{"compound": "stepped Rh(211) with one Rh atom at a depth of 4.5 Å replaced by Ag", "method": "BEEF-vdW on rescaled rev-vdW-DF2 geometries", "remark": "the same calculation in rev-vdW-DF2 missed its lab check on pure metals", "Ag_Rh defect formation energy with chemical potentials from solid Ag and solid Rh [eV]": 1.15}
{"compound": "Al(N(CH3)2)(C2H5)* → Al(N(CH3)2)* + C2H5* on the Al-terminated Al3Ti(110) surface", "method": "rev-vdW-DF2", "remark": "this method missed its lab check; the top lies below the separated reactants or products", "forward barrier Ea,fwd, referenced to the adsorbed reactant [eV]": 0.88}
{"compound": "cleavage of the Si–Si bond in the Si cluster model SiH(SiH3)2-SiH3 by aqueous H2F3⁻", "system": "explicit solvation by 3 further H2O, 1 mol dm⁻³ etchant, by an associative mechanism", "method": "B3LYP-D4/C-PCM", "remark": "this method missed its lab check", "free energy difference at 25 °C between the two points that fix the ωB97M-V barrier (upper minus lower) [kJ/mol]": 132.6}
{"compound": "a-InGaZnO (In:Ga:Zn = 2:1:2)", "system": "O atom (bonded to 1 In and 3 Zn; 3.04 Å from the defect) at interstitial H (charge -1; as a hydroxyl; nearest metals Zn at 2.3 Å, In at 2.5 Å, Zn at 2.5 Å, In at 2.6 Å and Ga at 2.7 Å)", "method": "HSE06 on r2SCAN geometries", "remark": "such values missed their lab check; a learned potential made the glass; it may ionize in a larger cell; metals trap two of the electrons, and in HSE06 such forms are almost never as stable as charge +1; includes a lasting rearrangement of the glass", "oxygen-17 quadrupolar coupling C_Q [MHz]": 1.71}
{"compound": "gas-phase reaction Hf(NMe2)4(CO) → Hf(NMe2)4 + CO", "method": "CCSD(T)//PBE0-D3(BJ)", "remark": "not checked against measurements", "BDE_298 [kJ/mol]": 9.8}
{"compound": "melt-quenched amorphous InGaZnO4 (quench rate 3 K/ps)", "system": "O atom (bonded to 1 In, 1 Ga and 1 Zn at 1.89 to 2.16 Å), undefected host, quenched structure no. 8", "method": "HSE06 on r2SCAN geometries", "remark": "such values missed their lab check; a learned potential made the glass; the sign means little, as η is near 1", "oxygen-17 quadrupolar coupling C_Q [MHz]": 4.30}
{"compound": "electron-induced dipolar dissociation of gaseous NiHF into H⁻ and NiF⁺", "method": "r2SCAN-D4//ωB97X-D3(BJ)", "remark": "not checked against measurements", "minimum energy thermochemically required for the reaction at 0 K [eV]": 11.44}
{"compound": "hydrogenated amorphous silicon carbide (a-SiC:H, 42 at.% H, Si40C44H60 cell)", "system": "one H2O molecule, at rest in the lowest-energy site of one cell, centered 2.45 Å from the nearest atom of the pristine glass, shortest H–H contact 1.74 Å", "method": "r2SCAN+rVV10", "remark": "the glass is a bond-switching model", "highest harmonic frequency of the guest (host atoms fixed) [1/cm]": 3770, "harmonic wavenumber ν̃ of the 2nd highest guest mode in a rigid glass matrix [1/cm]": 3630, "ω_harm of the guest (3rd highest mode, fixed host) [1/cm]": 1580, "guest harm. vib. freq. (4th highest, glass fixed) [1/cm]": 480, "guest harm. vib. freq. (5th highest, glass fixed) [1/cm]": 350, "guest harm. vib. freq. (6th highest, glass fixed) [1/cm]": 280}
{"compound": "gas-phase reaction AlI → Al + I", "method": "ωB97M(2)//PBE0-D3(BJ)", "remark": "not checked against measurements", "BDE_298 [kJ/mol]": 361.2}
{"compound": "NH2/OH/NH-terminated amorphous Si2N2O (1.7, 3.4 and 3.4 groups/nm², respectively)", "system": "reaction N-H* + Ge2H6 → N-GeH2(GeH3)* + H2, 1.18 nm² supercell, gas pressure 10 Pa", "method": "transition-state theory on ωB97M-V//r2SCAN+rVV10", "remark": "r2SCAN+rVV10 missed its lab check on sticking probabilities; its edge-sharing tetrahedra may be unusually reactive; one patch of a glass that a learned potential made; the slab has a lower form; with estimated vibrations", "log10 of the site-normalised net rate (s⁻¹) at 150 °C, parallel reactions not considered": -18.1, "log10 of the site-normalised net rate (s⁻¹) at 250 °C, parallel reactions not considered": -14.8, "log10 of the site-normalised net rate (s⁻¹) at 350 °C, parallel reactions not considered": -12.5, "log10 of the site-normalised net rate (s⁻¹) at 450 °C, parallel reactions not considered": -10.9}
{"compound": "Mo", "space_group": "Im-3m", "system": "substitutional-interstitial Al-C pair (Al on the Mo site), 108-site supercell, pair separation 3.53 Å, 2 common host neighbors, C coordinated by 6 Mo", "method": "r²SCAN", "remark": "not checked against measurements; the interaction reaches far, so further shells and periodic images may matter", "binding energy Eb (positive values indicate an attractive interaction) [eV]": 0.154}
{"compound": "a-InGaZnO (In:Ga:Zn = 1:1:2)", "system": "O atom (bonded to 2 In and 1 Ga; 2.47 Å from the defect) at an O vacancy (charge 0; the missing O was bonded to 1 In and 2 Ga; nearest metals Ga at 1.5 Å, Ga at 1.6 Å, In at 2.3 Å, Zn at 3.1 Å and Ga at 3.4 Å)", "method": "r²SCAN", "remark": "not checked against measurements; a learned potential made the glass; with the core hole its sign may differ", "ΔEB(O 1s, initial state) with respect to the pristine-film O average [eV]": -0.20, "initial-state O 1s core-level binding energy shift relative to the same atom in the defect-free structure [eV]": 0.19}
{"compound": "polar orthorhombic (Pca21) HfO2 with Y on 12.5% of the cation sites and compensating vacancies on 3.12% of the O sites", "system": "(111) film with εxx = εyy = +2% in the film plane, one quasirandom Hf28Y4O62 supercell, monodomain, index 1 for the long axis, index 3 for the polarization direction relative to fluorite", "method": "r2SCAN+rVV10", "remark": "not checked against measurements", "second-order elastic constant C44 [GPa]": 62, "second-order elastic constant C55 [GPa]": 53, "second-order elastic constant C66 [GPa]": 82}
{"compound": "ZnSe", "space_group": "F-43m", "system": "shear displacement of 1/6[11-2] across the (111) slip plane, glide set, free-electron concentration of 2×10²⁰ cm⁻³", "method": "r²SCAN", "remark": "not checked against measurements", "unstable stacking energy, atoms relaxed only perpendicular to the fault plane [mJ/m²]": 711, "normalised shear displacement at the peak of the γ-line, out-of-plane relaxation only": 0.5, "maximum restoring stress, relaxation along the plane normal only [GPa]": 10.28, "generalised stacking fault energy at complete slip, with relaxation restricted to the normal direction [mJ/m²]": 20.9}
{"compound": "PbS (100) surface", "space_group": "Fm-3m", "system": "outermost Pb atom of a 17.9 Å thick slab, relaxed 1×1 surface cell, cleaved between atomic planes spaced 2.99 Å apart, both surfaces Pb/S-terminated", "method": "r²SCAN", "remark": "may depend on the slab's thickness", "atomic displacement along the outward surface normal from the bulk-truncated position [Å]": -0.01, "lateral atomic relaxation from the bulk-truncated position [Å]": 0.00, "Bader effective charge Q [e]": 1.05, "shortest Pb-S interatomic distance [Å]": 2.753}
{"compound": "wurtzite GaN", "space_group": "P63mc", "system": "Fe on Ga's site next to a vacancy of N, charge +2, spin 2, about Cs symmetry", "method": "r2SCAN on HSE06 geometries", "net spin magnetization summed over all Fe sites [electrons]": 3.67, "net spin magnetization summed over all Ga sites [electrons]": -0.09, "net spin magnetization summed over all N sites [electrons]": 0.42}